Formula; Space group; System; Functional; Remark; Result
ScTi2Zn6; P6/mmm; (10-10) facet, 12.7 Å thick; r²SCAN; -; workfunction 4.63 eV
InAl3P2As2; Amm2; neutral As monovacancy (V_As) (next to 2 Al and 2 In), 32-atom host supercell; DD-RSH-CAM; doubtful: the moment doesn't fit the electron count, so bands are partly filled on this k-mesh; "calculated largest eigenvalue gap in the neighborhood of the Fermi level 1.103 eV; calculated highest occupied to lowest unoccupied eigenvalue gap 0.000 eV; net μ_spin per cell 0.749 Bohr magnetons; largest atomic spin magnetic moment 0.071 Bohr magnetons"
La2NiIn10; I4/mmm; neutral In on the La site (In_La), pure-element reservoirs, 26-atom supercell; MACE-MPA-0 (machine-learned potential); -; energy of formation 2.24 eV
SrMnSb2; P4/nmm; (100) facet, 8.7 Å thick; GGA-PBEsol; not the ground state; surface energy per unit area 0.57 J/m2